Task: estimate the HISS result for a Se vacancy with added NH near the interface of amorphous HfO2 on monolayer WSe2 (1.6 Å into the monolayer WSe2 from interface 1) (remark: one site in one model; not checked against measurements).
Answer: passivation reaction energy (negative if exothermic) exchanging atoms with N2 molecules and H2 molecules (Fermi level at mid-gap of monolayer WSe2) -3.03 eV and passivation reaction energy (negative if exothermic) from NH3, releasing H2 (Fermi level at mid-gap of monolayer WSe2) -1.81 eV

Task: estimate the HISS result for a Si dangling bond (backed by three C) with added NH2 near the interface of SiO2 on the polar faces of 4H-SiC (model 3) (0.7 Å into the 4H-SiC from interface 1, the Si face, (0001), of 4H-SiC against SiO2) (remark: one site in one model; the site was built around H, so may be tight; a lower structure may be missing; its depth differs with its charge; not checked against measurements).
Answer: passivation reaction energy (negative if exothermic) exchanging atoms with N2 molecules and H2 molecules (Fermi level at mid-gap of 4H-SiC) -3.17 eV and passivation ΔE (exothermic negative) for reaction with NH$_3$ giving off 1/2 H$_2$, Fermi level at gap center of 4H-SiC -1.94 eV

Task: estimate the HSE06 result for an O vacancy plus added NH near the interface between amorphous HfO$_2$ and the amorphous InGa$_3$Zn$_2$O$_8$ beneath it (0.2 Å from interface 1 on the amorphous HfO$_2$ side) (remark: one site in one model; includes a wider rearrangement of the stack; a lower structure may be missing; the passivant doesn't stay bonded at the defect; not checked against measurements).
Answer: reaction energy for passivation with N$_2$ and H$_2$ molecules as sources and sinks of atoms (negative if exothermic), E$_F$ at mid-gap of amorphous InGa$_3$Zn$_2$O$_8$ -1.91 eV and ΔE for passivation by NH$_3$ with H$_2$ released, negative if exothermic, E$_F$ at mid-gap of a-InGa$_3$Zn$_2$O$_8$ -0.80 eV

Task: estimate the HSE06 result for an As vacancy with added NH near the interface of Al2O3 on cation-terminated In0.5Ga0.5As(001) (2.0 Å below interface 1 on the In$_{0.5}$Ga$_{0.5}$As side, top Al$_2$O$_3$/cation-terminated In$_{0.5}$Ga$_{0.5}$As(001) interface) (remark: one site in one model; includes a wider rearrangement of the stack; not checked against measurements).
Answer: ΔE of passivation with N$_2$ and H$_2$ molecular references at E$_F$ = E$_{midgap}$(In$_{0.5}$Ga$_{0.5}$As), negative = exothermic -1.23 eV and passivation reaction energy (negative if exothermic) from NH3, releasing H2 (Fermi level at mid-gap of In0.5Ga0.5As) -0.12 eV

Q: What does HSE06+D3(BJ) give for an S vacancy with added NH near the interface of amorphous Al2O3 on monolayer MoS2 (1.5 Å into the monolayer MoS2 from interface 1) (remark: one site in one model; not checked against measurements)?
A: The passivation reaction energy (negative if exothermic) exchanging atoms with N2 molecules and H2 molecules (Fermi level at mid-gap of monolayer MoS2) is -3.09 eV and the passivation reaction energy (negative if exothermic) from NH3, releasing H2 (Fermi level at mid-gap of monolayer MoS2) is -1.97 eV.